HSE06 with spin–orbit coupling gives As_Ge on the film side of the a-Ti₀.₆₂(Si,Ge)0.38/Si₀.₅Ge₀.₅ interface (site 7, coordinated by 8 Ti and 1 Si, sample 1) a segregation energy from the bulk of -1.49 eV and a shift of the electron barrier of 0.01 eV.